amorphous SiO₂ surface model (OH coverage = 4.1 nm⁻²), band of the torsion of OH bonded to Si (one mode per cell) at the reacting site before the step O-H* + SiMe3(OEt) → O-SiMe2(OEt)* + CH4, 1.5 nm² surface cell by DFT (PBEsol) (remark: not checked against measurements; one small patch, and a learned potential made the glass; less sure, as it couples to atoms that were held) → IR intensity per cell with the field normal to the surface 9.4 km/mol